Task: estimate the WC result for a sheet of WSSe (remark: doubtful).
Answer: IP 5.80 eV

Task: estimate the DFT (PBEsol) result for a sheet of TiMgO3.
Answer: IP 5.19 eV

Task: estimate the HSE06@PBE result for a sheet of Ga3TeS2.
Answer: IP 6.08 eV

Task: estimate the DFT (PBE) result for a sheet of ordered Hf0.5Zr0.5SSe (biaxially strained in plane by +2%).
Answer: IP 6.00 eV

Task: estimate the PBE0@PBE result for a sheet of TlI (biaxially strained in plane by +1.5%).
Answer: IP 6.27 eV

Task: estimate the r2SCAN meta-GGA result for a sheet of WSeTe (remark: doubtful).
Answer: IP 5.47 eV

Q: What does DFT (PBEsol) give for a sheet of RbF?
A: The IP is 5.62 eV.

Q: What does DFT (PBEsol) give for a sheet of ScBCO (in the unit cell of GaBCO) (remark: doubtful)?
A: The IP is 4.96 eV.

Task: estimate the SCAN result for a sheet of ordered W0.5Mo0.5S2 (uniaxial strain of +1.5% parallel to the shortest primitive vector, no Poisson relaxation).
Answer: IP 6.05 eV

Task: estimate the MS2 result for a sheet of Bi2SeTe2.
Answer: IP 5.48 eV

Q: What does r2SCAN meta-GGA give for a sheet of NiCl2?
A: The IP is 7.31 eV.

Q: What does HSE03 give for a sheet of CrSiTe3?
A: The IP is 5.16 eV.